Calculated properties

## V5Ca3Sr3O15 in P1
PBE+U results
ΔHf: -2.9 eV per atom

## ZnPbTe2 in I4/mcm
LDA results
remark: doubtful: it includes the strain energy of another functional's geometry
ΔHf: -0.2 eV per atom